DFT results

vacuum-separated ZrO₂ (011) slab containing 8 cation planes and constructed from the non-centrosymmetric orthorhombic structure (space group Pca2_1), 38 Å² surface cell with 1 × (3 O removed, 2 N substituted in) on each side, polar along [001]
functional: LDA on r2SCAN+rVV10 geometries
remark: not checked against measurements; it may have no barrier to the lower form; only metastable
vacuum level offset ΔE_vac (positive polar face minus negative polar face): -0.90 eV

vacuum-separated Hf₀.₅Zr₀.₅O₂ (111) slab containing 5 cation planes and constructed from the non-centrosymmetric orthorhombic structure (space group Pca2_1), c as the polar axis, Hf and Zr alternating plane by plane, 45 Å² slab cell carrying 1 added Cl⁻ on its positive face and the same number of added H⁺ on its negative face
functional: r2SCAN+rVV10
remark: not checked against measurements; sensitive to the arrangement of H
vacuum level offset ΔE_vac (positive polar face minus negative polar face): 1.43 eV
ionisation potential shift relative to the clean slab (measured from the bulk valence band maximum, averaged over the two faces): -0.16 eV

a free-standing (111) film of 3 cation layers cut from polar orthorhombic (Pca21) HfO2, polar axis c, with 1 × (OH⁻ added on the positive face and H⁺ added on the negative face) per 45 Å² cell
functional: r2SCAN on r2SCAN+rVV10 geometries
remark: not checked against measurements; sensitive to the arrangement of H
vacuum level offset ΔE_vac (positive polar face minus negative polar face): 0.39 eV